Computed values

## Co3TlInO8 [Cm]
PBEsol results
volume: 10.7 Å³/atom

## W6Si3CN2 [P2]
PBEsol results
volume: 12.8 Å³/atom

## ordered Sn0.25Si0.75O2 [P3m1]
MS2 results
volume: 19.3 Å³/atom

## MgZrTiO5 [C2/m]
PBEsol results
volume: 12.3 Å³/atom

## MgNi6As4 [P-6m2]
PBEsol results
volume: 13.2 Å³/atom

## Mg3Cd3SeSTe4 [Cm]
r²SCAN results
volume: 31.2 Å³/atom

## Sn3HgMg4S6Te2 [I4mm]
r²SCAN results
volume: 24.5 Å³/atom

## ScPd6Ge2 [P-62m]
HISS results
volume: 15.3 Å³/atom

## Ca2AlTaO6 [P21/c]
HSE06 results
volume: 11.1 Å³/atom

## Zr3Te [P4/mmm]
SevenNet-0 (machine-learned potential) results
volume: 22.5 Å³/atom

## HfV2B6 [P6/mmm]
r²SCAN results
volume: 8.5 Å³/atom

## MoRu6 [C2/m]
r²SCAN results
volume: 13.8 Å³/atom

## Rh3Si [I4/mcm]
r2SCAN+SOC results
volume: 13.3 Å³/atom

## NiTeBr [P-1]
rev-vdW-DF2 results
volume: 22.5 Å³/atom

## HfTi3In2Al2 [I4mm]
PET-OMAD-S (machine-learned potential) results
volume: 17.7 Å³/atom

## Hf6Ga2N [P-3m1]
r2SCAN+D3(BJ) results
volume: 17.9 Å³/atom